Calculated properties

compound  symmetry  theory  result
C12H9InO6  Pmc21  r2SCAN+rVV10  electrons per atom (filled shells, C 2p) 2.7; band centre from the valence band top (filled shells, C 2p) -5.22 eV; electrons per atom (filled shells, O 2p) 4.8; band centre from the valence band top (filled shells, O 2p) -4.15 eV
Hg₃PuTe₂F₆  No. 12  r2SCAN+rVV10  hole mass (at 5° from c) 0.37 m_e; hole mass (along b) 2.1 m_e; hole mass (at 5° from the normal to the bc plane) 5.8 m_e
ScMo₂O₇F  No. 13  r²SCAN  bulk modulus 115 GPa
Sr2Zn3(PO4)2(TeO3)2  P21/c  r²SCAN  hole mass (along b) 6.0 m_e; hole mass (along a) 12 m_e
Y₅Al  No. 65  r²SCAN  magnetic moment 0.00 μB per atom
Mg₃VAu₁₂  No. 123  r²SCAN  formation energy -0.29 eV per atom
Sb₆O₅F₈  No. 1  HSE  calculated band gap 4.33 eV
Ti₈Ge₂C₃N₃  No. 164  r²SCAN  nearest neighbours (Ti–C) 2.07 Å; nearest neighbours (Ti–N) 2.09 Å; nearest neighbours (Ti–Ge) 2.72 Å
BaPtIn3  I4mm  r²SCAN  interband ε2 (0.5 eV) 45; interband ε2 (0.75 eV) 25; interband ε2 (1 eV) 31; interband ε2 (1.25 eV) 34; interband ε2 (1.5 eV) 27; interband ε2 (2 eV) 12
RbTlHgTe₂  No. 13  r2SCAN+rVV10  formation energy -0.54 eV per atom
La5PdGa2  Pbam  r²SCAN  field gradient Vzz (Pd) 9.22 ×10²¹ V/m²; field gradient's asymmetry (Pd) 0.81; quadrupole coupling size (Pd) 147 MHz; highest NQR line (Pd) 40.2 MHz; field gradient Vzz (Ga) 2.87 ×10²¹ V/m²; field gradient's asymmetry (Ga) 0.11
CsTe₂Se  No. 2  r2SCAN+rVV10  nearest neighbours (Te–Se) 2.55 Å; nearest neighbours (Te–Te) 2.84 Å; nearest neighbours (Cs–Se) 3.66 Å